[r2SCAN meta-GGA] trigonal PtRhSbO6 [P-31c, #163]: volume per atom = 11 Å^3/atom
[r2SCAN meta-GGA] tetragonal ErCoIn5 intermetallic [P4/mmm, #123] (remark: metallic, and in good metals electrons carry most of the heat): ratio of bulk modulus to shear modulus = 1.96, P-wave velocity V_P = 3.89 km/s, transverse wave speed c_T = 2.14 km/s, average sound velocity = 2.39 km/s, θ_Debye = 255 K, minimum lattice thermal conductivity κ_min = 0.58 W m-1 K-1
[r2SCAN meta-GGA] tetragonal lanthanum tantalum germanide LaTa2Ge2 [I4/mmm, #139]: calculated E_g^SOC = 0.00 eV
[r2SCAN meta-GGA] Hf2FeIr9 [P4/mmm] (remark: metallic, and in good metals electrons carry most of the heat): ratio of bulk modulus to shear modulus = 1.88, P-wave velocity V_P = 5.09 km/s, transverse wave speed c_T = 2.84 km/s, average sound velocity = 3.16 km/s, θ_Debye = 383 K, minimum lattice thermal conductivity κ_min = 0.99 W m-1 K-1
[r²SCAN + SOC] orthorhombic potassium thallium cadmium fluoride K2TlCdF5 [Immm, #71]: SOC-induced valence-band spin splitting = 0.00 meV, spin-splitting coefficient α_VB = 0.00 eV Å, spin splitting of the conduction band = 0.00 meV, spin-splitting strength α in the conduction band = 0.00 eV Å
[r²SCAN+rVV10] orthorhombic potassium copper sulfide KCuS [Pnma, #62]: volume per atom = 29 Å^3/atom
[r2SCAN meta-GGA] trigonal CrMnFe intermetallic [P3m1, #156]: zz component of the Cr electric-field-gradient tensor in its principal axis system = 0.13 ×10²¹ V/m², η_Q(Cr) = 0.00, Cr NQCC (absolute value) = 0.483 MHz, position of the highest-frequency peak in the chromium NQR spectrum = 0.241 MHz, zz component of the Mn electric-field-gradient tensor in its principal axis system = -0.63 ×10²¹ V/m², η_Q(Mn) = 0.00
[r2SCAN meta-GGA] hexagonal Ti3Rh5Pd intermetallic [P6_3/mcm, #193]: CIELAB lightness L* = 83, CIELAB a* = 0.00, CIE b* = 1, chroma (C*_ab) = 1